antimony telluride, freestanding sheet, isotropic in-plane strain of +1% by DFT-PBE (remark: without LO-TO splitting) => highest zone-center phonon frequency 165 cm-1
CoAl (P3m1) by EAM (force field) (remark: doubtful: it relaxed to a cell whose proportions differ from the given one's by over 8%) => volume 13.6 Å³/atom
Bi4Se3Te3 (Pm) by DFT-PBE (remark: doubtful: it includes the strain energy of another functional's geometry) => formation energy -0.25 eV/atom
W2CO (P-6m2) by BLYP => density of states within about 0.2 eV of the Fermi level 0.510 states/eV per atom, mean Fermi velocity 5.344 10⁵ m/s
Na6NP (P-6m2) by PET-MAD-S 1.6 (machine-learned potential) => volume 19.6 Å³/atom
HfZrTi2O8 (Pm), uniaxial strain ∥ [001]: +1% by DFT-PBEsol => lattice constant a 6.188 Å, lattice constant b 3.879 Å, lattice constant c 9.350 Å, density 3.650 g/cm³, mean distance to the nearest neighbour 1.885 Å, shortest distance from Zr to its first shell of neighbours 1.963 Å
cobalt ditelluride, freestanding sheet, isotropic in-plane strain of +2% by AM05 => work function 4.78 eV
BaAl4 (I4/mmm), under 6 GPa pressure by optB88-vdW (remark: without LO-TO splitting) => highest zone-center phonon frequency 367 cm-1
Sn5Si9 (R3m), uniaxial strain ∥ [11-20]: -1.2% by DFT-PBE => lattice constant c 71.71 Å, density 3.937 g/cm³, mean distance to the nearest neighbour 2.470 Å, shortest distance from Si to its first shell of neighbours 2.349 Å, longest distance from Si to its first shell of neighbours 2.629 Å, mean transverse strain 0.270 %
K2GeWF12 (Cmmm), fixed K2SnWF12 cell by DFT (LDA) => mean distance to the nearest neighbour 1.900 Å, mean distance from the Ge site to its 6 nearest neighbours 1.811 Å
RuNi2Ge6 (P-3m1) by PET-OMat-S (machine-learned potential) => bulk modulus 112 GPa
WReTe4, freestanding sheet by PET-MAD-S 1.6 (machine-learned potential) => formation energy 0.01 eV/atom